Within r²SCAN, Ni3Rh3Pt2 (Pmmm) is found to have an electrons per atom (filled shells, Ni 3d) of 8.7, a band centre from the Fermi level (filled shells, Ni 3d) of -2.17 eV, an electrons per atom (filled shells, Rh 4d) of 8.3, a band centre from the Fermi level (filled shells, Rh 4d) of -2.91 eV, an electrons per atom (filled shells, Pt 5d) of 8.9 and a band centre from the Fermi level (filled shells, Pt 5d) of -3.87 eV.
Cs₂AgHoCl₆ (cesium silver holmium chloride) (Fm3̄m) was studied in r²SCAN+rVV10, where its volume equals 29.7 Å³/atom.
Within HSE06, Ba₂YbSeO₆ (Fm3̄m) is found to have a calculated least direct gap of 1.98 eV.
Within r²SCAN, Ni3Cu2Al2 (C2/m) is found to have a nearest neighbours (Ni–Al) of 2.43 Å and a nearest neighbours (Cu–Cu) of 2.51 Å.